DFT results

first transition state in the aqueous oxidation of the Ge-Si bond of Ge(OSiH3)3-SiH3 (a cluster model of SiGe under its native oxide) by HO2⁻, 3 further explicit waters, etchant at 1 mol/L, multistep oxidation; at this point: Ge-O forms by B3LYP-D4/C-PCM (remark: the vibrations don't confirm a saddle) → Ge–Si distance to the leaving group 2.390 Å, unsigned wavenumber of the imaginary mode 23 1/cm, germanium–oxygen separation along the forming bond 3.274 Å, bond angle between the attacking and departing groups 74 degrees
transition state in the aqueous cleavage of the Ge-Si bond of GeH2(SiH3)-SiH3 (a cluster model of SiGe) by HCl, 3 further explicit waters, etchant at 1 mol/L, its parts already together, direct path with no adduct; at this point: Ge-Cl forms, Ge-Si breaks and H transfer by B3LYP-D4/C-PCM → Ge–Si distance to the leaving group 3.259 Å, unsigned wavenumber of the imaginary mode 521 1/cm, germanium–chlorine separation along the forming bond 2.304 Å, bond angle between the attacking and departing groups 165 degrees
second transition state in the aqueous oxidation of the Ge-Si bond of Ge(SiH3)(OH)2-SiH3 (a cluster model of SiGe) by H2O2, 1 further explicit water, etchant at 1 mol/L, multistep oxidation; at this point: Ge-Si breaks by B3LYP-D4/C-PCM → Ge–Si distance to the leaving group 2.608 Å, unsigned wavenumber of the imaginary mode 138 1/cm
third transition state in the aqueous oxidation of the Ge-Si bond of Ge(SiH3)F2-SiH3 (a cluster model of SiGe) by HO2⁻, 3 further explicit waters, etchant at 1 mol/L, multistep oxidation; at this point: Ge-O forms and O-O breaks by B3LYP-D4/C-PCM → Ge–Si distance to the leaving group 4.718 Å, unsigned wavenumber of the imaginary mode 424 1/cm, germanium–oxygen separation along the forming bond 2.620 Å, bond angle between the attacking and departing groups 24 degrees